Calculated properties

Q: What does r2SCAN meta-GGA give for a (101) surface slab of GaHf2Ni2 (thickness: approx. 12 Å, indexing: ordered cell)?
A: The work function is 3.6 eV.

Q: What does r2SCAN meta-GGA give for a CoHf5Zn4(110) slab (P4/mmm) (4.6 Å thick)?
A: The specific surface energy is 1.9 J/m^2.

Task: estimate the HISS result for Sn_Ge in C38-type AlGeMn (25% Sn-doped).
Answer: density of electronic states g(E) within roughly 0.4 eV on either side of the Fermi level 0.273 states/eV per atom, electron spin polarization in an energy window around E_F -7.84 %, cell spin magnetic moment 15.22 μB and maximum local spin moment 4.093 μB

Task: estimate the DFT-LDA result for P substituting for Sb in SbTe5 (P2/m) (1 in 4) (remark: doubtful: it includes the strain energy of another functional's geometry).
Answer: energy of substitution 1.3 eV